First-principles data

- Ge-I, substitutional Au, at the measured lattice, charge 0, spin 1/2, about Cs symmetry, nucleus: Ge with 3 Ge at 2.43 to 2.48 Å and 1 Au at 2.48 Å, with the most spin, mean of 2 alike: r2SCAN on HSE06 geometries (remark: sensitive to the k-mesh; rough, as it's sensitive to the k-mesh; the isotropic part lacks core polarization) isotropic ⁷³Ge hyperfine constant -36.9 MHz, anisotropic ⁷³Ge hyperfine coupling constant b (A∥ = a + 2b) -7.75 MHz